First-principles data

Within r²SCAN+rVV10, orthorhombic Ba3GeBr2 (Immm) is found to have a quasi-static Q_LSPR (−ε1/ε2) at 633 nm of 0.00 and a R(633 nm) of 24 %.

Within r²SCAN+rVV10, CsTaTe3 (C2221) is found to have a quasi-static Q_LSPR (−ε1/ε2) at 633 nm of 0.00, a R(633 nm) of 39 %, a T_vis (daylight, 10 nm thick film) of 48 % and a reflectance contrast between polarisations at 633 nm of 21 points.

Within DFT (r2SCAN), orthorhombic LiW2O6 (Immm) is found to have a quasi-static Q_LSPR (−ε1/ε2) at 633 nm of 0.00, a ratio of the two largest principal plasma energies (smaller/larger) of 0.95 and a mean interband contribution to Im ε between 800 and 2500 nm of 0.2.

Within DFT (r2SCAN), cubic rhenium monosilicide (P2_13) is found to have a quasi-static Q_LSPR (−ε1/ε2) at 633 nm of 0.00, a R(633 nm) of 39 %, a T_vis (daylight, 10 nm thick film) of 27 %, a reflectance contrast between polarisations at 633 nm of 0 points, a ratio of the two largest principal plasma energies (smaller/larger) of 1 and a mean interband contribution to Im ε between 800 and 2500 nm of 32.2.

CoSn (P6/mmm) was studied in DFT (r2SCAN), where its quasi-static Q_LSPR (−ε1/ε2) at 633 nm equals 0.00, its R(633 nm) equals 41 % and its light transmittance τv for a 10-nm-thick layer equals 41 %.

Within DFT (r2SCAN), cubic Y3AlC (Pm-3m) is found to have a quasi-static Q_LSPR (−ε1/ε2) at 633 nm of 0.00, a R(633 nm) of 43 % and a reflectance contrast between polarisations at 633 nm of 0 points.